LDA (VWN) run on frankdicksonite (BaF2), (110) surface, 10.9 Å slab finished: calculated E_g = 5.8 eV; vs experiment: bulk BaF2 (cubic fluorite, Fm-3m): band gap = 11.0 eV
HSE06 run on Al4CuNi2(010) slab in Amm2, 5.5 Å slab finished: calculated E_g = 0.0 eV
PBEsol run on Sc5RhAu4 in P4/mmm finished: calculated E_g = 0.0 eV
PBEsol run on Cu12NbTi2 in I4/m finished: calculated E_g = 0.0 eV
HSEsol run on Cu5Mg in C2/m finished: calculated E_g = 0.0 eV
HSE06 run on AlCo6Fe5, (001) surface slab, roughly 12 Å in thickness, corresponding to a {110} face of the cubic parent finished: calculated E_g = 0.0 eV
PBEsol run on Pb8S2TeSe5 in I4/mmm (remark: doubtful: the gap is so narrow that the bands may be crossed or inverted) finished: calculated E_g = 0.1 eV
HSE06 run on NiCo2Fe2 in R3m finished: calculated E_g = 0.0 eV
r2SCAN run on Cu4Pd5(101) slab in I4/mmm, 13.4 Å slab finished: calculated E_g = 0.0 eV
PBEsol run on Pd2ZrMg, (110) surface slab, roughly 9 Å in thickness, outermost Mg sites occupied by Zn finished: calculated E_g = 0.0 eV
HSE06 run on Ca5As4P4(010) slab in C2/m, 6.0 Å slab finished: calculated E_g = 1.7 eV